First-principles data

## Si (Fd-3m) with Te on 0.781% of the Si sites (3.9×10²⁰ cm⁻³), periodic array of neutral dopants, at the undoped r2SCAN lattice, no spin-orbit coupling
r²SCAN results
remark: not checked against measurements
dopant-induced shift of the lowest CBM sublevel: -0.109 eV
spectral weight carried by the lowest level arising from the conduction-band-edge splitting: 85 %
shift of the second-lowest split CBM level upon doping: 0.315 eV
CB-edge spectral weight in the 2nd-lowest split level: 9 %

## bare W(110) versus amorphous Si3N4 with 4.3 NH2 and 4.3 NH per nm², initial uptake of tetraisopropoxohafnium after the inhibitor acetylacetone (enol) (100 Pa; a full layer wherever it stays), precursor at 10 Pa
transition-state theory on optB88-vdW//r2SCAN+rVV10 (no better than guessing on published processes) results
remark: r2SCAN+rVV10 missed its lab check on sticking probabilities; first steps on ideal surfaces, not a film's selectivity; one patch of a glass that a learned potential made; the slab has a lower form; this approach missed its lab check on selectivity; uptake on W(110) may be too high
log10 uptake rate on W(110) minus log10 uptake rate on Si₃N₄ at 250 °C: 27.4
log10 uptake rate on W(110) minus log10 uptake rate on Si₃N₄ at 350 °C: 23.0